Crystal; Case; Method; Remark; Result
amorphous InGaO_x (In/Ga = 2/1); "In atom (bonded to 5 O; to 6 O without the defect; 2.23 Å from the defect) at an O vacancy (charge +2; the missing O was bonded to 2 In and 2 Ga; nearest metals In at 2.1 Å, Ga at 2.2 Å, In at 2.2 Å, Ga at 2.5 Å and Ga at 3.7 Å)"; r2SCAN; "such values missed their lab check, which had only other elements; a learned potential made the glass; the sign means little, as η is near 1"; "¹¹⁵In quadrupolar coupling constant C_Q 260 MHz; quadrupolar asymmetry parameter ηQ 0.96"
amorphous InZnO_x (In/Zn = 2/1); "In atom (bonded to 4 O; 2.49 Å from the defect) at an O vacancy holding one H (charge +1; as H on metal; the missing O was bonded to 3 In and 1 Zn; nearest metals In at 2.1 Å, Zn at 2.4 Å, In at 2.6 Å, In at 2.7 Å and In at 3.0 Å)"; r2SCAN; "such values missed their lab check, which had only other elements; a learned potential made the glass; includes a lasting rearrangement of the glass"; "¹¹⁵In quadrupolar coupling constant C_Q -328 MHz; quadrupolar asymmetry parameter ηQ 0.69"
amorphous In-Ga-Zn oxide (In:Ga:Zn = 5:1:3); "In atom (with a share of the trapped electrons; neighbours O at 2.18, 2.19, 2.28, 2.31 and 2.52 Å; nearest metal In at 2.91 Å; 1.89 Å from the defect) at an O vacancy with one H 2.5 Å away (charge -1; as H on metal; the missing O was bonded to 2 In, 1 Ga and 1 Zn; the metals nearest to the vacant site are In at 1.8 Å, In at 1.9 Å, In at 2.7 Å, In at 3.3 Å and Ga at 3.6 Å)"; r2SCAN; "such values missed their lab check, which had only other elements; a learned potential made the glass; it may ionize in a larger cell; metals trap two of the electrons, and in HSE06 such forms are almost never as stable as charge +1; the sign means little, as η is near 1"; "¹¹⁵In quadrupolar coupling constant C_Q -232 MHz; quadrupolar asymmetry parameter ηQ 0.95"
amorphous 3:2:1 indium-gallium-zinc oxide; "In atom (bonded to 5 O; to 6 O without the defect; 2.19 Å from the defect) at an O vacancy with one H 2.8 Å away (charge -1; as H on metal; the missing O was bonded to 4 In; the metals nearest to the vacant site are In at 1.7 Å, In at 2.0 Å, In at 2.2 Å, In at 2.4 Å and Ga at 3.4 Å)"; LAK on r2SCAN geometries; "such values missed their lab check, which had only other elements; a learned potential made the glass; it may ionize in a larger cell; metals trap two of the electrons, and in HSE06 such forms are almost never as stable as charge +1"; ¹¹⁵In quadrupolar coupling constant C_Q 322 MHz